First-principles data

| Crystal | Space group | Case | Method | Remark | Lowest charge state that is stable [e] |
|---|---|---|---|---|---|
| 4H-SiC | - | Mn substitutional on C, on the 2a site with 4 Si neighbours at a mean 1.89 Å | DD-RSH-CAM | a charge may not be stable; a further charge may be stable; this method missed its lab check | -1 |
| GeSi$_{3}$ | P$\bar{4}$m2, No. 115 | Na substitutional on Si, an ordered alloy, on the 2g site with 2 Si + 2 Ge neighbours at a mean 2.38 Å | r²SCAN with HSE06 band edges | a charge may not be stable; a further charge may be stable; this method missed its lab check | -2 |
| B-Ta$_{2}$O$_{5}$ | - | Ar in an interstitial position | r²SCAN with HSE06 band edges | a lower state may be missing; the carriers may be the host's own; a further charge may be stable | 0.00 |
| alpha-As2Te3 | C2/m | interstitial Mg | DD-RSH-CAM | a further charge may be stable; a lower state may be missing; the guest may have taken a host atom's site; this method missed its lab check | 0.00 |
| ZrHfO$_{4}$ | P2$_{1}$, No. 4 | Ti substitutional on Zr, an ordered alloy | HSE06 hybrid DFT | this method missed its lab check | -2 |
| GaSb | - | Ti in an interstitial position | DD-RSH-CAM | a lower state may be missing; a further charge may be stable; this method missed its lab check | 0.00 |
| rutile SnO$_{2}$ | P4$_{2}$/mnm, No. 136 | Au in an interstitial position | r²SCAN with HSE06 band edges | a lower state may be missing; a further charge may be stable | 0.00 |
| rutile MgF2 | P42/mnm | interstitial Zn | r²SCAN with HSE06 band edges | a further charge may be stable; a lower state may be missing | 0.00 |
| molybdenite (MoS$_{2}$) | P6$_{3}$/mmc, No. 194 | As substitutional on Mo | DD-RSH-CAM | a charge may not be stable; this method missed its lab check | -2 |
| α-quartz GeO2 | P3121 | interstitial As | DD-RSH-CAM | a lower state may be missing; a further charge may be stable; this method missed its lab check | -1 |
| monoclinic HfO$_{2}$ | - | Si substitutional on O, on the 4e site with 3 Hf + 1 O neighbours at a mean 2.19 Å | HSE06 hybrid DFT | a charge may not be stable; a further charge may be stable | -4 |
| YAG (Y3Al5O12) | Ia-3d | interstitial Cu | DD-RSH-CAM | a lower state may be missing; a further charge may be stable; this method missed its lab check | -1 |
| InP | - | Mo substitutional on In | r²SCAN+rVV10 with HSE06 band edges | a charge may not be stable | -1 |
| alpha-Al$_{2}$O$_{3}$ | R$\bar{3}$c, No. 167 | B substitutional on Al | HSE06 hybrid DFT | a further charge may be stable | -2 |
| ZnInGaO4 | R3m | Sc on In's site | DD-RSH-CAM | a further charge may be stable | 0.00 |
| zeta-Nb$_{2}$O$_{5}$ | - | P substitutional on O, on the 4e site with 2 Nb neighbours at a mean 1.93 Å | r²SCAN with HSE06 band edges | a lower state may be missing; a further charge may be stable; this method missed its lab check | -1 |